Q: What does rev-vdW-DF2 give for the band of the rock of CH3 bonded to N (the 2nd highest in wavenumber of 4 such; one mode per cell) at the reacting site after the step O-H* + SiMe2(NMe2)2 → O-SiMe(NMe2)2* + CH4 on OH-terminated amorphous SiO2 (4.1 OH nm⁻²) (cell area 1.5 nm²) (remark: such values missed their lab check in r2SCAN+rVV10; one small patch, and a learned potential made the glass; the product may have lower forms)?
A: The ν̃_harm is 1227 cm⁻¹.